First-principles data

La2Pd2Te in P4/mbm, no. 127 was studied in r²SCAN+rVV10, where its mean interband ε2 from 800 to 2500 nm equals 28.

Within r²SCAN+U+rVV10, Tl2VCl6 in I4/mmm, no. 139 is found to have a formation energy of -1.28 eV per atom.

Zr2CoRhBi2 in Pm, no. 6 was studied in r2SCAN, where its elastic constant (C44) equals 68.7 GPa, its elastic constant (C55) equals 68.4 GPa, its elastic constant (C66) equals 60.3 GPa, its elastic constant (C15) equals 8.8 GPa, its elastic constant (C25) equals -7.9 GPa and its elastic constant (C35) equals 0.2 GPa.

Within r2SCAN, CsAlSnF6 in Cm, no. 8 is found to have a nearest neighbours (Al–F) of 1.74 Å, a nearest neighbours (Sn–F) of 2.22 Å and a nearest neighbours (Cs–F) of 2.98 Å.